Calculated properties

r2SCAN predicts that a N<sub>O</sub> center in C-type Y<sub>2</sub>O<sub>3</sub> (in its lowest form at each charge) (remark: not checked against measurements) has a V<sub>rel</sub> (q = 0) of 2.8 Å³.